DFT results

crystal, symmetry, system, theory, calculated bandgap [eV]
BaSr2SnC, P4/mmm, -, HSE06 hybrid DFT, 0.00
Pt3InC, Pm-3m, -, HSE06 hybrid DFT, 0.00
Nb3Cu, "Cmmm, no. 65", with the lattice vectors of Nb3Pd, HSE06 hybrid DFT, 0.00
Zr3TeSe5, "P31m, no. 157", with the lattice vectors of Ti3TeSe5, rVV10, 0.00
La4Zn2O, "I4/mmm, no. 139", -, HSE12s, 0.00
Dy4Ni4BiSb3, "P-43m, no. 215", -, r2SCAN meta-GGA, 0.00
Be2Si2BiSb3, "C2, no. 5", -, HISS+SOC, 0.74
Zr3Se2, I4/mmm, -, BEEF-vdW, 0.00